| formula | space group | theory | calculated band gap [eV] | measured |
|---|---|---|---|---|
| CuGaSeS | I2<sub>1</sub>2<sub>1</sub>2<sub>1</sub> | HSE06 hybrid DFT | 1.80 | CuGaSeS (I-42d): optical gap = 1.92 eV (temperature not clearly stated, probably 77 K, absorption) |
| Ba2GeTe2Se2 | P21/m | G0W0 with spin-orbit coupling | 1.96 | - |
| Al<sub>2</sub>O<sub>3</sub> | Cmc2<sub>1</sub> | HSE06 hybrid DFT | 6.06 | Al2O3 (phase not stated): band gap = 8.9 eV |
| Li<sub>5</sub>Fe<sub>5</sub>Cr<sub>2</sub>O<sub>12</sub> | C2 | HSE06 hybrid DFT | 0.82 | - |